## rhombohedral Hf₂CN in No. 166, point defect Ti_Hf, 25% Ti
PBEsol results
unit cell dimension a: 3.179 Å
lattice constant c: 15.50 Å
average distance from the impurity site to the 6 nearest atoms: 2.197 Å
per-atom volume change ΔV/V0: -4.441 %

## HfMoN2 in P-6m2, (11-20) surface, 4.5 Å film
PET-OMat-S (machine-learned potential) results
surface energy: 1.19 J/m2

## monoclinic TaSnSe₄ in No. 10, freestanding sheet, 2 layers
PBE+D3(BJ) results
workfunction: 5.35 eV

## tetragonal Ba₃Si₄ in No. 136, point defect La_Ba (site 2 of 3), 1 in 12
revPBE results
remark: doubtful: it includes the strain energy of another functional's geometry
ΔE_sub: -0.54 eV